Calculated properties

MgCd2S2Se(100) (space group Imm2, no. 44), 6.2 Å thick film
functional: mTASK
ionization potential: 6.1 eV

ScInGaN3 (space group P3m1, no. 156), neutral vacant Sc site (Va_Sc) (site 1 of 2), supercell of 36 atoms
functional: r²SCAN-L
remark: doubtful: the moment doesn't fit the electron count, so bands are partly filled on this k-mesh
net spin magnetization integrated over the cell: 2.84 μ_B
largest on-site spin moment: 0.580 μ_B

CsGaO2 (space group C2/m, no. 12)
functional: mBJ
hole conductivity effective mass (directional harmonic mean): 1.051 m₀

Zr2Zn3Ga3 (space group Pmmm, no. 47), neutral vacant Zn site (Va_Zn) (site 1 of 3), supercell of 32 atoms
functional: DFT-PBEsol
density of electronic states g(E) within roughly 0.4 eV on either side of the Fermi level: 0.323 states/eV per atom